Calculated properties

Y2C2IBr [Cm], sheet, 2 layers; LDA (remark: doubtful); cleaving energy 0.17 J/m²
monoclinic GaAl₅P₆ [Cm], Sn dopant on a P site (Sn(P)) (site 2 of 6), 1/18 substitution; PBE (remark: doubtful: the moment doesn't fit the electron count, so bands are partly filled on this k-mesh); total spin moment per cell 0.775 μ_B; largest on-site spin moment 0.171 μ_B
Ti2Te2P, sheet; PBEsol; electronic DOS in a window of about ±0.4 eV centered on the Fermi energy 0.476 states/eV per atom
α-zirconium, (112̄0) slab, 9.6 Å thin film; r²SCAN+rVV10; electronic DOS in a window of about ±0.4 eV centered on the Fermi energy 1.171 states/eV per atom
monoclinic LiPSe₂ [C2/m]; PBEsol; lattice parameter a 7.587 Å; lattice parameter b 7.633 Å; lattice constant c 5.459 Å; theoretical density 4.130 g/cm3; mean nearest-neighbour (NN) spacing 2.386 Å; mean nearest-neighbour (NN) distance of phosphorus for a coordination number of 3 2.353 Å
rhombohedral In₃AlO₆ [R3], neutral Al monovacancy (V(Al)), 40 atoms/cell; PBEsol; total spin moment per cell 3 μ_B; largest on-site spin moment 0.280 μ_B
trigonal CdZnSeTe [P3m1]; HSEsol; theoretical electronic band gap 0.70 eV
tetragonal SiGe₂C [P4̄m2], Ga dopant on a Si site (Ga(Si)), 1/8 substitution; PET-MAD-S 1.6 (machine-learned potential); ΔE_sub 0.11 eV
WSSe, Cr dopant on a W site (Cr(W)) in a sheet, 14.3% Cr substitution; HSEsol (remark: doubtful); IP 5.59 eV
monoclinic In₂AlPAs₂ [Cm], (010) slab, 8.2 Å thin film; LDA; mean nearest-neighbour (NN) spacing 2.431 Å; film thickness (nucleus to nucleus) 6.825 Å; minimum interatomic distance 2.312 Å
brucite MgH₂O₂, nanosheet, 3-layer-thick film; HSE06@PBE; theoretical min. direct gap 5.055 eV
alpha-lithium metaaluminate [R3̄m]; LDA (VWN); theoretical electronic band gap 6.11 eV